Calculated properties

With LDA, we obtain for corundum-type In2O3 (R-3c) a calculated band gap of 1.08 eV. When it is measured, the band gap is 3.0 eV (corundum type, approximate).